Computed values

Sc6As5Te (C2/m, monoclinic) by PBEsol => ρ_calc 5.20 g/cc, E_compound − E_competing phases 17 meV per atom, DOS(E_F) 0.21 per eV per atom
fingerite (Cu11V6O26) by r²SCAN+U (remark: without scattering by spins) => r2SCAN+U phonon thermal conductivity in the a direction at room temperature from Boltzmann transport theory 1.94 W/m-K, r2SCAN+U phonon thermal conductivity in the b direction at room temperature from the Boltzmann transport equation 1.58 W/m-K, κ_L along c at room temperature (r2SCAN+U, phonon BTE) 2.39 W/m-K, lattice thermal conductivity along the most conductive direction at room temperature (BTE, r2SCAN+U) 2.44 W/m-K, κ_l,avg (300 K, isotopically pure, BTE, r²SCAN+U) 1.94 W/m-K
Ba3Lu2O5Te (P4/mmm, tetragonal) by r2SCAN => ε_inf 4.68, lowest zone-centre optical mode frequency 31 cm⁻¹, highest optical phonon frequency for q → 0 including the nonanalytic term 746 cm⁻¹, wavenumber of the lowest infrared-active vibration 31 cm⁻¹, Δn(0) 1.23
BaPd5Sn3 (Cmcm) by r2SCAN => shear modulus 22 GPa, elastic modulus 62 GPa
MgTe (magnesium telluride) (F-43m, cubic) by r²SCAN+rVV10 => shear modulus 13 GPa, elastic modulus 36 GPa
NiGeTeO6 (P312, trigonal), temperature: 300 by Boltzmann equation in r²SCAN+U (remark: without scattering by spins) => average lattice thermal conductivity at room temperature (r2SCAN+U) 14.4 W/m-K, r2SCAN+U BTE phonon thermal conductivity κ_ph in the direction of poorest heat conduction at room temperature 10.82 W/m-K, ratio of κ_ph along the most conductive direction to that along the least conductive (300 K, Boltzmann equation, r²SCAN+U) 1.50
Mg14CdZnO16 (P4/mmm, tetragonal) by r²SCANh => enthalpy of formation -2.76 eV atom⁻¹
MgTeO4 (Pbcn, orthorhombic) by r2SCAN => magnetic moment 0.00 μB per atom
ordered ZnSe0.8S0.2 (I-4, tetragonal) by an optimally tuned hybrid (PBE-based, with a spin-orbit correction) => excess of the minimum direct energy gap over E_g as predicted by the optimally tuned hybrid 0.00 eV
SrPbGeO5 (P-1, triclinic) by r2SCAN => enthalpy of formation -1.95 eV atom⁻¹
ordered Pd3Ga0.5Al0.5 (P4/mmm, tetragonal), (112) surface by r2SCAN => vacuum work function 4.87 eV
Nb2Co3Si (P63/mmc) by r²SCAN, from the optical spectrum => plasma frequency of the conduction electrons 3.03 eV